Calculated properties

With DFT (LDA), we obtain for the neutral C interstitial (C$_\text{i}$) in NbMoRu$_6$ in P4/mmm (under +2% of biaxial strain in the (001) plane, 32-atom cell) a density of states within about 0.4 eV of the Fermi level of 0.919 states/eV per atom.

With DFT-PBEsol, we obtain for HfZrN$_2$ in P4/nmm a density of states within about 0.4 eV of the Fermi level of 0.313 states/eV per atom.

With LDA (VWN), we obtain for Au substituting for Ru (Au$_\text{Ru}$) in Ru$_2$NiAl$_3$ in Cmmm (under +0.75% of biaxial strain in the (001) plane, 25% Au) a density of states within about 0.4 eV of the Fermi level of 0.354 states/eV per atom.

Calculations on Li$_{18}$Si$_5$Ge$_3$ in P3m1 with PW91 yield a density of states within about 0.4 eV of the Fermi level of 0.202 states/eV per atom and an energy of mixing from Li9Ge4 and Li9Si4 in the P63/mmc structure of 2.861 meV/atom.

With DFT-PBEsol, we obtain for a neutral Sn vacancy in Al3Sn in I4/mmm (32-atom cell) a density of states within about 0.4 eV of the Fermi level of 0.450 states/eV per atom.

With DFT-PBEsol, we obtain for Cu substituting for Co (Cu$_\text{Co}$) in RuCo$_2$NiSi$_8$ in P4/mmm (1 in 4) a density of states within about 0.4 eV of the Fermi level of 0.308 states/eV per atom.

With DFT-PBE, we obtain for the neutral N self-interstitial (N$_\text{i}$) in rock-salt HfN in Fm$\bar{3}$m (32-atom cell) a density of states within about 0.4 eV of the Fermi level of 0.276 states/eV per atom.

Calculations on BeTa$_3$Ga in C2/m with DFT-PBEsol yield a density of states within about 0.4 eV of the Fermi level of 0.517 states/eV per atom.